## SrTiO3 (P63/mmc), +3.6% biaxial strain in the (0001) plane, other dimensions held
DFT-PBEsol results
hole mass (harmonic mean over directions): 1.573 m_e
mean in-plane stress, positive in tension: 11.33 GPa